Q: What does HSE06 give for Al_i in sinoite (Si2ON2) (remark: a lower state may be missing; the guest may have taken a host atom's site; this method missed its lab check on levels)?
A: The zero phonon line (hole capture at charge 0) is 4.01 eV, the relaxation energy (hole capture at charge 0) is 1.65 eV, the emission peak if radiative (hole capture at charge 0) is 2.36 eV and the emission width at 300 K (hole capture at charge 0) is 0.79 eV.

Q: What does r2SCAN with HSE06 band edges give for Mo_Sr in cubic SrTiO3 (remark: a charge may not be stable)?
A: The zero phonon line (hole capture at charge +3) is 2.13 eV, the relaxation energy (hole capture at charge +3) is 0.95 eV, the mean phonon energy (hole capture at charge +3) is 64 meV, the lower bound on the Huang Rhys factor (hole capture at charge +3) is 14.9, the classical barrier to nonradiative capture (hole capture at charge +3) is 0.37 eV and the emission width at 300 K (hole capture at charge +3) is 0.63 eV.

Task: estimate the DD-RSH-CAM result for Au_Si in diamond cubic Si.
Answer: zero phonon line (electron capture at charge +1) 0.72 eV

Q: What does r2SCAN with HSE06 band edges give for B_N in ScAl7N8 (space group Cm) (chemically ordered alloy, 2a site, 4 Al neighbors, mean bond length 1.94 Å)?
A: The zero phonon line (hole capture at charge -1) is 2.78 eV, the relaxation energy (hole capture at charge -1) is 0.70 eV, the mean phonon energy (hole capture at charge -1) is 68 meV, the lower bound on the Huang Rhys factor (hole capture at charge -1) is 10.3, the classical barrier to nonradiative capture (hole capture at charge -1) is 1.56 eV and the emission width at 300 K (hole capture at charge -1) is 0.55 eV.

Q: What does DD-RSH-CAM give for F_N in c-BN?
A: The zero phonon line (hole capture at charge +1) is 4.36 eV, the relaxation energy (hole capture at charge +1) is 0.42 eV, the mean phonon energy (hole capture at charge +1) is 116 meV, the lower bound on the Huang Rhys factor (hole capture at charge +1) is 3.6, the classical barrier to nonradiative capture (hole capture at charge +1) is 9.21 eV and the emission peak if radiative (hole capture at charge +1) is 3.94 eV.

Task: estimate the r2SCAN with HSE06 band edges result for Mg_Si in beta-Si3N4 (space group P63/m).
Answer: zero phonon line (electron capture at charge -1) 4.15 eV, relaxation energy (electron capture at charge -1) 0.78 eV, mean phonon energy (electron capture at charge -1) 93 meV, lower bound on the Huang Rhys factor (electron capture at charge -1) 8.3, classical barrier to nonradiative capture (electron capture at charge -1) 3.64 eV and emission width at 300 K (electron capture at charge -1) 0.65 eV

Q: What does r2SCAN with HSE06 band edges give for Li_Si in zinc-blende SiC?
A: The zero phonon line (hole capture at charge -1) is 1.41 eV, the relaxation energy (hole capture at charge -1) is 0.35 eV, the mean phonon energy (hole capture at charge -1) is 71 meV, the lower bound on the Huang Rhys factor (hole capture at charge -1) is 5.0, the classical barrier to nonradiative capture (hole capture at charge -1) is 0.79 eV and the emission width at 300 K (hole capture at charge -1) is 0.40 eV.

Q: What does r2SCAN with HSE06 band edges give for C on Zr's site in HfZrO4 (space group Cmmm) (remark: the carriers may be the host's own; a charge may not be stable)?
A: The zero phonon line (electron capture at charge +4) is 4.26 eV, the relaxation energy (electron capture at charge +4) is 3.32 eV, the mean phonon energy (electron capture at charge +4) is 36 meV, the lower bound on the Huang Rhys factor (electron capture at charge +4) is 92.3 and the classical barrier to nonradiative capture (electron capture at charge +4) is 0.07 eV.

Task: estimate the DD-RSH-CAM result for Ca on Al's site in alpha-Al2O3 (space group R-3c) (remark: a lower state may be missing; a charge may not be stable; this method missed its lab check on levels).
Answer: zero phonon line (electron capture at charge 0) 7.80 eV, relaxation energy (electron capture at charge 0) 1.91 eV, mean phonon energy (electron capture at charge 0) 89 meV, lower bound on the Huang Rhys factor (electron capture at charge 0) 21.4, classical barrier to nonradiative capture (electron capture at charge 0) 4.54 eV and emission peak if radiative (electron capture at charge 0) 5.89 eV

Task: estimate the DD-RSH-CAM result for Ni_i in zinc-blende GaAs (remark: a lower state may be missing; this method missed its lab check on levels).
Answer: zero phonon line (electron capture at charge +2) 1.24 eV, relaxation energy (electron capture at charge +2) 0.01 eV, emission peak if radiative (electron capture at charge +2) 1.23 eV and emission width at 300 K (electron capture at charge +2) 0.05 eV

Task: estimate the DD-RSH-CAM result for Ta_i in GaSb-I (remark: an unsure finite-size correction; a lower state may be missing; this method missed its lab check on levels).
Answer: zero phonon line (electron capture at charge +2) 0.55 eV, relaxation energy (electron capture at charge +2) 0.11 eV, mean phonon energy (electron capture at charge +2) 18 meV, lower bound on the Huang Rhys factor (electron capture at charge +2) 6.4, classical barrier to nonradiative capture (electron capture at charge +2) 0.42 eV and emission peak if radiative (electron capture at charge +2) 0.44 eV

Q: What does HSE06 give for Zr on Dy's site in Dy2O3 (space group Ia-3) (on the 8a site with 6 O neighbours at a mean 2.28 Å) (remark: a lower state may be missing; this method missed its lab check on levels)?
A: The zero phonon line (hole capture at charge 0) is 5.08 eV, the relaxation energy (hole capture at charge 0) is 1.19 eV, the mean phonon energy (hole capture at charge 0) is 55 meV, the lower bound on the Huang Rhys factor (hole capture at charge 0) is 21.6, the classical barrier to nonradiative capture (hole capture at charge 0) is 3.19 eV and the emission peak if radiative (hole capture at charge 0) is 3.89 eV.

Q: What does HSE06 give for interstitial Ag in InAl7N8 (space group Cm) (an ordered alloy) (remark: a lower state may be missing; a charge may not be stable; this method missed its lab check on levels)?
A: The zero phonon line (electron capture at charge +2) is 4.27 eV, the relaxation energy (electron capture at charge +2) is 0.53 eV, the mean phonon energy (electron capture at charge +2) is 73 meV, the lower bound on the Huang Rhys factor (electron capture at charge +2) is 7.3, the classical barrier to nonradiative capture (electron capture at charge +2) is 6.63 eV and the emission peak if radiative (electron capture at charge +2) is 3.74 eV.

Q: What does r2SCAN+rVV10 with HSE06 band edges give for B_i in rhombohedral Bi2Te3 (space group R-3m) (remark: a lower state may be missing; this method missed its lab check on levels)?
A: The zero phonon line (electron capture at charge +2) is 0.58 eV and the relaxation energy (electron capture at charge +2) is 0.51 eV.

Q: What does DD-RSH-CAM give for C_i in zinc-blende AlP (remark: a lower state may be missing; this method missed its lab check on levels)?
A: The zero phonon line (electron capture at charge +1) is 1.52 eV, the relaxation energy (electron capture at charge +1) is 0.35 eV, the mean phonon energy (electron capture at charge +1) is 68 meV, the lower bound on the Huang Rhys factor (electron capture at charge +1) is 5.1, the classical barrier to nonradiative capture (electron capture at charge +1) is 0.99 eV and the emission peak if radiative (electron capture at charge +1) is 1.17 eV.

Task: estimate the HSE06 result for I on S's site in 2H-MoS2 (space group P63/mmc) (remark: this method missed its lab check on levels).
Answer: zero phonon line (hole capture at charge 0) 0.93 eV, relaxation energy (hole capture at charge 0) 0.16 eV, mean phonon energy (hole capture at charge 0) 28 meV, lower bound on the Huang Rhys factor (hole capture at charge 0) 5.5, classical barrier to nonradiative capture (hole capture at charge 0) 0.98 eV and emission peak if radiative (hole capture at charge 0) 0.78 eV